Computed values

hafnium niobium vanadium oxide (HfNbV₂O₈) (Cm) / r²SCAN / near-Fermi-level density of states (DOS, window half-width ≈ 0.4 eV) 0.088 states/eV per atom / spin polarization near E_F 99.54 % / highest spin moment of any atom 1.300 Bohr magnetons
SrCu2O4 (I41/a), Pt substituting for Cu, 1 in 8 / GGA-PBEsol / ΔE_sub 0.11 eV
intermetallic Co₃Ag₃Cu (R3m) / PET-OMat-S (machine-learned potential) / G_H 42.16 GPa / aggregate Young's modulus Y (VRH) 113.8 GPa / c11 210.7 GPa / c12 104.0 GPa / c13 77.95 GPa / c33 197.2 GPa
Au3Cu (Pm-3m) / PBEsol+D3 / near-Fermi-level density of states (DOS, window half-width ≈ 0.4 eV) 0.243 states/eV per atom
VCl3 (P-31m) / LDA / net spin moment 0.50 μ_B/atom
In3Al5N6P2 (P3m1) / AM05 / near-Fermi-level density of states (DOS, window half-width ≈ 0.4 eV) 0.064 states/eV per atom
SbSe₂, substitutional sulfur on the selenium site (S_Se) (3-fold site) in a sheet, 1 in 48 / GGA-PBEsol / EA 4.07 eV
Zn₂Ge₃O₈, film with its surfaces parallel to the (100) planes, about 10 Å thick (on the ordered crystal's own axes) / GGA-PBEsol / ionization potential 6.61 eV
barium lanthanum zinc silicide (BaLaZn₂Si₂) (P3̄m1), substitutional gallium on the zinc site (Ga_Zn), 1 in 8 / WC / near-Fermi-level density of states (DOS, window half-width ≈ 0.4 eV) 0.502 states/eV per atom
francium palladium telluride (Fr₂Pd₃Te₄) (Fmmm) / r²SCAN / lattice parameter a 6.999 angstrom / lattice constant b 12.04 angstrom / c-axis length 15.16 angstrom / volumetric mass density 6.632 g cm⁻³ / mean distance to the closest neighbouring atom 2.952 angstrom / minimum distance between any two atoms 2.640 angstrom
intermetallic Pd₂Ag₇ (P3̄1m), (0001) face, 20.8 Å film / HSE (remark: doubtful) / work function Φ 4.30 eV
intermetallic FeCo₅ (P4/mmm) / PBEsol+DMFT / maximum PM-phase persistent d-shell moment 1.621 Bohr magnetons / largest instantaneous d-shell moment m_inst 2.329 Bohr magnetons / QP mass enhancement 2.314